Crystal	Symmetry	Theory	Remark	Result
HoCuO$_{3}$	Pbcm	DFT (r2SCAN)	-	Cu–O nearest-neighbor distance 1.80 Å; Ho–O nearest-neighbor distance 2.28 Å
Mg$_{2}$RhPd$_{2}$Zn$_{5}$	P4/mbm	DFT (r2SCAN)	-	cell volume per atom 15.4 A^3/atom
C$_{7}$H$_{5}$F$_{2}$NO	P2$_{1}$/c	r2SCAN+rVV10	-	N 2p orbital occupancy per atom 4.1; barycentre of the filled part of the N 2p band referenced to the valence band edge E$_{v}$ -5.06 eV; F 2p orbital occupancy per atom 5.3; barycentre of the filled part of the F 2p band referenced to the valence band edge E$_{v}$ -5.64 eV
O7RhSr3Ti	I4mm	hybrid DFT (HSE06)	-	calculated band gap 0.00 eV
Ca$_{3}$Ir$_{8}$B$_{6}$	Fmmm	DFT (r2SCAN)	-	imaginary dielectric function ε$_{2}$ (interband only) at 0.5 eV 31; imaginary dielectric function ε$_{2}$ (interband only) at 0.75 eV 23; imaginary dielectric function ε$_{2}$ (interband only) at 1 eV 22; imaginary dielectric function ε$_{2}$ (interband only) at 1.25 eV 20; imaginary dielectric function ε$_{2}$ (interband only) at 1.5 eV 21; imaginary dielectric function ε$_{2}$ (interband only) at 2 eV 19
Sr$_{2}$PtCuGa$_{4}$	Amm2	DFT (r2SCAN)	metallic, and in good metals electrons carry most of the heat	Pugh's ductility index (B/G) 2.00; longitudinal wave speed c$_{L}$ 3.80 km s⁻¹; transverse sound velocity 2.08 km s⁻¹; mean acoustic wave velocity 2.32 km s⁻¹; θ$_{Debye}$ 249 K; minimum phonon thermal conductivity 0.58 W/m-K
InCr$_{5}$S$_{8}$	C2/m	DFT (r2SCAN)	-	G-modulus 37.5 GPa; Young's modulus (Y) 93.6 GPa; Poisson coefficient 0.25; mass per unit volume 4.06 g/cm^3; hydrostatic bulk modulus 59.6 GPa; A^U 0.49
BaSn$_{2}$IF$_{5}$	Pmma	DFT (r2SCAN)	-	mean Bader basin volume V$_{Bader}$ of Ba 23.2 Å3; mean Bader basin volume V$_{Bader}$ of Sn 22.6 Å3; mean Bader basin volume V$_{Bader}$ of I 45.9 Å3; mean Bader basin volume V$_{Bader}$ of F 14.1 Å3
Tl3PS4	Pnma	r2SCAN+rVV10	-	hole mass along the b-axis 0.49 m0; m$_{h}$* (∥ a) 1.6 m0; hole mass parallel to the c-axis 7.9 m0
Sc2CoCu	P4/mmm	DFT (r2SCAN)	-	reflectance at 450 nm 41 %; reflectance at 550 nm 45 %; reflectance at 633 nm 43 %; reflectance at 650 nm 43 %
Pt6InSn	P4/mmm	DFT (r2SCAN)	-	L* 85; a* (CIELAB colour) -5; CIELAB b* (+ yellow, − blue) 4; CIELAB chroma C* 7
SrCu$_{2}$Sn$_{2}$	C2/m	DFT (r2SCAN)	-	calculated energy gap including spin-orbit interaction 0.00 eV